{"formula": "α-cristobalite SiO2(101) with 4.9 single silanols per nm²", "case": "band of the Si-O stretch of OH bonded to Si (mixed with the bend of OH bonded to Si; motion of the slab's own bonds; 5 modes per cell) at the reacting site before the step O-H* + InMe3 → O-InMe2* + CH4, 1.6 nm² cell", "xc": "rev-vdW-DF2", "remark": "such values missed their lab check in r2SCAN+rVV10", "harmonic wavenumber (intensity-weighted mean) [cm-1]": 894}